First-principles data

formula, space group, system, functional, remark, result
NiCoSi₂, Pmc2₁, -, r²SCAN, -, DOS near EF (about ±0.2 eV) 0.303 states/eV per atom
Ni₃Te₂, P2₁/m, -, r²SCAN, -, DOS near EF (about ±0.2 eV) 0.779 states/eV per atom
CeCo2Si2, I4/mmm, "(100) surface, 3.9 Å film", PBEsol, doubtful, DOS near EF (about ±0.2 eV) 0.507 states/eV per atom
BiNbCl, P3m1, "two-dimensional (2D) nanosheet, 3 layers", rev-vdW-DF2, doubtful: the differences between the cells may be largely numerical noise or rounding, DOS near EF (about ±0.2 eV) 0.567 states/eV per atom
Ge₅Si₂C(112̄0) slab, P3m1, 5.6 Å film, LDA, -, DOS near EF (about ±0.2 eV) 0.304 states/eV per atom
Pb₃Y(111) slab, Pm3̄m, 14.1 Å film, PBE, -, DOS near EF (about ±0.2 eV) 0.640 states/eV per atom
HfZr2N3, C2/m, "(100) surface, 6.9 Å film", PBE, -, DOS near EF (about ±0.2 eV) 0.337 states/eV per atom
Fe, -, "(001) film, about 7 Å thick", RPBE, -, DOS near EF (about ±0.2 eV) 1.000 states/eV per atom; spin polarization around the Fermi energy -54.39 %; max. atomic spin moment ms 2.956 μ_B
CoRuSi₂(110) slab, P4/mmm, 8.2 Å film, PBE, -, DOS near EF (about ±0.2 eV) 0.409 states/eV per atom
Hf₂CN(112̄0) slab, R3̄m, 9.7 Å film, PBEsol, -, DOS near EF (about ±0.2 eV) 0.376 states/eV per atom
TiTaC₂(110) slab, P4/mmm, 6.6 Å film, PBE, -, DOS near EF (about ±0.2 eV) 0.255 states/eV per atom
CdAgLi₂(100) slab, F4̄3m, 9.2 Å film, rev-vdW-DF2, doubtful, DOS near EF (about ±0.2 eV) 0.522 states/eV per atom
Hf₂CSi(100) slab, Pmn2₁, 6.4 Å film, PBE, -, DOS near EF (about ±0.2 eV) 0.373 states/eV per atom
LiGe(110) slab, I4₁/a, 7.0 Å film, PBE, -, DOS near EF (about ±0.2 eV) 0.322 states/eV per atom
MnS₂(001) slab, Pa3̄, 10.9 Å film, PBEsol, -, DOS near EF (about ±0.2 eV) 0.765 states/eV per atom; spin polarization around the Fermi energy -58.90 %; max. atomic spin moment ms 2.639 μ_B
hcp Y(101̄1) slab, -, 8.2 Å film, PBEsol, -, DOS near EF (about ±0.2 eV) 2.215 states/eV per atom
CrTiC₂(101̄0) slab, R3̄m, 5.1 Å film, PBE, doubtful, DOS near EF (about ±0.2 eV) 0.698 states/eV per atom
NbTiCN(112̄0) slab, R3m, 7.7 Å film, PBE, doubtful, DOS near EF (about ±0.2 eV) 0.456 states/eV per atom
Ge₃Si₂C(112̄0) slab, P3m1, 5.6 Å film, PBE+D3(BJ), -, DOS near EF (about ±0.2 eV) 0.257 states/eV per atom
IrMn₃(101̄0) slab, P6₃/mmc, 13.3 Å film, LDA, doubtful, DOS near EF (about ±0.2 eV) 0.977 states/eV per atom
AgIrSi₂(100) slab, Pmn2₁, 7.1 Å film, r²SCAN, -, DOS near EF (about ±0.2 eV) 0.218 states/eV per atom
NiPtFe₂(110) slab, Pmmm, 4.2 Å film, PBEsol, -, DOS near EF (about ±0.2 eV) 1.181 states/eV per atom; spin polarization around the Fermi energy -63.20 %; max. atomic spin moment ms 2.940 μ_B
VTiO₄(010) slab, Cmmm, 9.9 Å film, PBE, -, DOS near EF (about ±0.2 eV) 0.344 states/eV per atom; spin polarization around the Fermi energy 99.92 %; max. atomic spin moment ms 1.103 μ_B
3R-NbS₂, -, "two-dimensional (2D) nanosheet, 3 layers", LDA, -, DOS near EF (about ±0.2 eV) 0.827 states/eV per atom